{"compound": "clean (110) surface of molybdenum", "system": "reaction PhPO3H2 → C6H6O3P* + H* (by C-H scission; PhPO3H2 = phenylphosphonic acid), 1.12 nm² supercell", "method": "r²SCAN+rVV10", "C-H distance at the transition state (a bond that the reaction breaks) [Å]": 1.68, "lower bound on the transition state's imaginary frequency [cm-1]": 1081}
{"compound": "clean (0001) surface of ruthenium", "system": "reaction HCOOH → CHO2* + H* (by C-H scission), 1.01 nm² supercell", "method": "r²SCAN+rVV10", "remark": "the saddle may be that of another motion", "C-H distance at the transition state (a bond that the reaction breaks) [Å]": 1.09, "lower bound on the transition state's imaginary frequency [cm-1]": 85}